{"compound": "In5P2As3", "space_group": "I-4m2, tetragonal", "method": "DFT-PBEsol", "E_form [eV per atom]": -0.19}
{"compound": "MgZnO2", "space_group": "I41/amd, tetragonal", "system": "pressure: 2.5 GPa", "method": "DFT (r2SCAN)", "relative volume change [%]": -1.367}
{"compound": "RbAsS2", "space_group": "Cc", "system": "+2% biaxial strain in the (010) plane, other dimensions held", "method": "DFT-PBEsol", "remark": "without LO-TO splitting", "highest phonon wavenumber at q = 0 (without LO–TO splitting) [cm^-1]": 424}
{"compound": "HfSe2", "space_group": "R-3m, rhombohedral", "system": "+3% biaxial strain parallel to (0001)", "method": "r2SCAN+D3(BJ)", "energy relative to the unstrained structure [meV atom⁻¹]": 19.39, "average in-plane normal stress (+ tensile, − compressive) [GPa]": 3.898}
{"compound": "TaAu3", "space_group": "P4/mmm, tetragonal", "method": "DFT (r2SCAN)", "E_form [eV per atom]": -0.08}
{"compound": "Lu6TeO12", "space_group": "R-3, rhombohedral", "method": "hybrid DFT (HSE06)", "calculated smallest direct gap [eV]": 4.789}
{"compound": "ZrTi2TaN4", "space_group": "P2/m, monoclinic", "method": "DFT-PBEsol", "lowest ω_opt(Γ) (< 0 if imaginary) [cm^-1]": 125.9}
{"compound": "Na3LiSr2Se4", "space_group": "Cm, monoclinic", "method": "DFT (r2SCAN)", "conduction-band effective mass [m₀]": 0.25}
{"compound": "Al4AsSb3", "space_group": "P-4m2", "system": "-1% uniaxial strain along [100]", "method": "DFT-PBEsol", "calculated smallest direct gap [eV]": 0.773}
{"compound": "BeMg3Se2Te2", "space_group": "Pmm2, orthorhombic", "method": "DFT-PBEsol", "lowest ω_opt(Γ) (< 0 if imaginary) [cm^-1]": 36.09, "average ε∞": 5.712, "long-wavelength index of refraction (isotropic average)": 2.390}
{"compound": "PbB2ZrSO5", "space_group": "P1, triclinic", "method": "DFT (r2SCAN)", "conduction-band effective mass [m₀]": 1.47}
{"compound": "PbGe", "space_group": "Pmma, orthorhombic", "system": "at the lattice parameters of SnGe", "method": "HISS", "calculated band-gap energy [eV]": 0.00}
{"compound": "Sc2ZrN", "space_group": "Immm", "method": "rev-vdW-DF2", "density of electronic states g(E) within roughly 0.2 eV on either side of the Fermi level [states/eV per atom]": 0.900, "mean carrier speed at the Fermi energy [10⁵ m/s]": 2.747}
{"compound": "LaCo2Sn2B", "space_group": "P4/mmm, tetragonal", "method": "DFT (r2SCAN)", "remark": "without LO-TO splitting", "highest phonon wavenumber at q = 0 (without LO–TO splitting) [cm^-1]": 474}
{"compound": "CaSnSe2", "space_group": "P4/mmm, tetragonal", "method": "DFT (LDA)", "E_form [eV per atom]": -1.27}
{"compound": "Mn2Co2HfZrSi4", "space_group": "C222, orthorhombic", "method": "r2SCAN+rVV10", "V/N [A^3/atom]": 13.5}
{"compound": "Cd3Se2Te", "space_group": "P3m1, trigonal", "method": "rVV10", "remark": "doubtful: it includes the strain energy of another functional's geometry", "E_form [eV per atom]": -0.48}
{"compound": "BaGaSb", "space_group": "P3m1, trigonal", "method": "PET-OMAD-S (machine-learned potential)", "elastic stiffness coefficient c44 [GPa]": 28.70, "ν (Hill average)": 0.290, "longitudinal wave speed cL in a polycrystal [km s⁻¹]": 3.181, "aggregate shear-wave velocity VS [km s⁻¹]": 1.730, "Debye temperature from elastic wave velocities [K]": 182.8}
{"compound": "VRuPtAu", "space_group": "Pmmm, orthorhombic", "system": "-3% biaxial strain parallel to (100)", "method": "DFT (r2SCAN)", "remark": "doubtful", "density of electronic states g(E) within roughly 0.2 eV on either side of the Fermi level [states/eV per atom]": 0.765, "mean carrier speed at the Fermi energy [10⁵ m/s]": 3.297, "electron spin polarization in an energy window around EF [%]": 75.94, "maximum site-projected spin moment [μB]": 1.718, "energy relative to the unstrained structure [meV atom⁻¹]": 27.62, "average in-plane normal stress (+ tensile, − compressive) [GPa]": -10.74}
{"compound": "PbNbNO2", "space_group": "I4cm, tetragonal", "method": "hybrid DFT (HSE06)", "E_form [eV per atom]": -1.50}
{"compound": "ZrSnSe3Te", "space_group": "P3m1, trigonal", "method": "DFT (r2SCAN)", "remark": "doubtful: it includes the strain energy of another functional's geometry", "E_form [eV per atom]": -0.90}
{"compound": "orthorhombic Sb2Se3", "space_group": "Pnma, orthorhombic", "system": "ε_[001] = -2%, uniaxial", "method": "rVV10", "energy relative to the unstrained structure [meV atom⁻¹]": 1.296, "uniaxial stress (tension positive) [GPa]": -0.725}
{"compound": "zinc-blende SiGe", "system": "pressure: 4.5 GPa", "method": "DFT (r2SCAN)", "B0 [GPa]": 103}
{"compound": "Pb3Zn2S2Se3", "space_group": "R3m", "system": "on the lattice of Pb3Sn2S2Se3", "method": "PET-OMat-S (machine-learned potential)", "remark": "without LO-TO splitting", "highest phonon wavenumber at q = 0 (without LO–TO splitting) [cm^-1]": 229}